DFT (r2SCAN) run on rhombohedral GaAlSb2 (R3m) finished: bulk modulus = 55 GPa
r2SCAN's bands fitted to HSE06's (with spin-orbit coupling) run on orthorhombic RbCu2TaTe4 (Ama2) finished: Eg of the adopted band structure in HSE06 with spin-orbit interaction = 1.70 eV
DFT (r2SCAN) run on Li2MnCrO4 (C2/m) finished: ρ = 4.29 g cm⁻³, energy relative to competing phases = 31 meV/atom, cohesive energy per atom = 4.94 eV per atom
r2SCAN+U run on (112)-oriented monoclinic CaLaCrTiO6 surface (P2_1) finished: surface energy = 1.43 J/m²
Boltzmann equation in r2SCAN+rVV10 run on tetragonal AgHg2InTe4 (I-42m) finished: off-diagonal share of the lattice thermal conductivity at 300 K from r2SCAN Boltzmann transport = 11.85 %, mean relative phonon linewidth at 300 K (BTE, r2SCAN) = 5.67 %
BSE on r2SCAN run on trigonal LaNb7O19 (P321) finished: X-ray linear dichroism (XLD) at the oxygen K edge = 2.38 Mb, BSE core-exciton binding energy of the first O K-edge peak = -0.1 eV
DFT (r2SCAN) run on Cu2CdO4 (I41/a) finished: r2SCAN electron-phonon coupling constant λ at a doping of 0.05 electrons per atom = 0.106, logarithmic moment ω_log of the r2SCAN Eliashberg spectral function at a doping level of 0.05 e⁻/atom = 34.2 meV, anisotropic Tc at a doping of 0.05 electrons per atom (r2SCAN) = 0.0 K, r2SCAN superconducting transition temperature at a doping of 0.05 electrons per atom = 0.0 K
r2SCAN+rVV10 run on tetragonal PbY2O2 (I4/mmm) finished: lowest plasma energy ħω_p over all polarisations = 0.56 eV, second-largest principal plasma energy ħω_p as a fraction of the largest = 1, total solar absorptance of a smooth, flat surface = 44 %, visible light transmittance of a film 10 nm thick = 94 %, negative of the ratio of the real to the imaginary part of the permittivity at 633 nm = 0.00, reflectivity at 633 nm = 66 %